Calculated properties

Compound, Symmetry, Case, Functional, Remark, Result
NbGe2, I4/mmm, +0.75% biaxial strain in the (001) plane, HSE, -, cell volume per atom 16.3 Å^3/atom
Al3GaN4, "P3m1, no. 156", -, r²SCAN, without LO-TO splitting, ω_max(Γ) 835 cm⁻¹
RbInBiH, P3m1, -, r2SCAN+rVV10, -, cell volume per atom 30.2 Å^3/atom
orthorhombic SrCuO2, -, uniaxial strain ∥ [001]: -3.6%, r²SCAN, -, d_max from Cu to its first coordination shell 1.928 Å; mean ε_trans 0.985 %
KMgCuSe2, "P2/c, no. 13", lattice parameters set to KMgCuS2 values, HSE, -, calculated band-gap energy 2.98 eV
IrSb2, Fm-3m, -, PET-MAD-S 1.6 (machine-learned potential), -, modulus of rigidity (Hill average) 23.22 GPa; Hill-averaged Young's modulus 65.31 GPa; second-order elastic constant C11 185.2 GPa; second-order elastic constant C12 82.32 GPa; second-order elastic constant C44 12.73 GPa; VRH Poisson's ratio 0.407
tetragonal CHN, "I4mm, no. 107", external pressure of 1 GPa, LDA, -, calculated minimum vertical band gap 5.723 eV
Ag2CdSnSe3Te, "Cm, no. 8", -, PBEsol+D3, doubtful: it includes the strain energy of another functional's geometry, formation energy per atom -0.22 eV per atom
Pt6Zn3Al2Ga, "Cmmm, no. 65", -, HSE, -, calculated band-gap energy 0.00 eV
BaSrY2O5, P-1, P-1 order with 0% unlike pairs, TM, doubtful: it includes the strain energy of another functional's geometry, formation energy per atom -3.23 eV per atom
Nb8AlCr3Mo4, "Pm-3m, no. 221", -, TPSS, -, calculated band-gap energy 0.00 eV
Bi2SbS2, "C2/m, no. 12", ε_biax = +3% in the (001) plane, HSE, -, calculated band-gap energy 0.69 eV